Computed values

Crystal, Space group, Case, Theory, Result
olivine-type Mg₂GeS₄, -, "Fe substitutional on Mg, Wyck. 4a, frac. coords. 0 0 0", r2SCAN with HSE06 band edges, number of unpaired electrons per defect of charge +1 5; number of unpaired electrons per defect of charge 0 4; number of unpaired electrons per defect of charge -1 3
monoclinic Cu₃GaAl₂Se₆ (0 0 1), "C2, no. 5", "CuAlSe₂-terminated, with CuAlSe₂ and CuAlSe₂ beneath, from the bulk band edges", r²SCAN, IP 5.26 eV
hP12-WB₂ (0001), -, "W-terminated, with B beneath", r²SCAN, electron work function 4.82 eV
Na2Ni(SO4)2·4H2O, P21/c, "(010) surface, ending in O over O, S (out of SO), OH, O (out of SO), H, OH and Na, from the bulk band edges", r2SCAN+U, electron affinity (EA) 4.45 eV
AgAlSe₀.₇₅S₁.₂₅, "I4̄2d, no. 122", statistically disordered mixed crystal, r²SCAN, ΔH_mix 5.2 meV per atom; regular-solution interaction parameter 0.044 eV per shared site; D_calc 4.34 g cm⁻³; volume expansion relative to Vegard's rule -0.2 %
monoclinic Cr₂TiTe₄ (1 0 0), "C2/m, no. 12", "Te-terminated, with Ti beneath and, on the other side, Te-terminated, with Cr beneath", r2SCAN+rVV10, avg. surface energy γs 0.82 J m-2; directionally averaged mean tensile surface stress f 0.2 N/m
hexagonal Ba₃Cr₂WO₉ (101̄2), "P6₃/mmc, no. 194", "terminated by Ba (out of BaO₂), with half a layer of Ba, 2 O (out of BaO₂), Cr, 2 O, O, Ba, Cr₂W₂O₈, Ba, O, 2 O, Cr and BaO₂ beneath, from the bulk band edges", r2SCAN+U, IP 3.51 eV
tetragonal MgZrN₂, "I4₁/amd, no. 141", O substitutional on N, r2SCAN with HSE06 band edges, charge-state transition level (0/+1) referenced to the VBM 1.59 eV; charge-state transition level (0/+1) under the CBM 0.00 eV